La-doped wurtzite GaN with La on 16.7% of cation sites, (0001) thin film under +1% biaxial strain, one quasirandom Ga40La8N48 supercell, monodomain state / PBEsol (remark: not checked against measurements) / piezoelectric stress coefficient e33: 1.11 C/m2 / piezoelectric stress coefficient e31: -0.47 C/m2 / piezoelectric stress coefficient e15: -0.38 C/m2 / thin-film piezoelectric stress constant e31,f (clamped): -0.88 C/m2
orthorhombic Pca2₁ Hf0.5Zr0.5O2, (111) film, -2% biaxial strain, Hf16Zr16O64 SQS cell, single domain, axis 1 = long axis, axis 3 ∥ P (fluorite reference) / r²SCAN (remark: not checked against measurements) / piezoelectric stress coefficient e33: -1.72 C/m2 / piezoelectric stress coefficient e31: -1.40 C/m2 / piezoelectric stress coefficient e32: -1.72 C/m2 / piezoelectric stress coefficient e15: -0.19 C/m2 / piezoelectric stress coefficient e24: 0.73 C/m2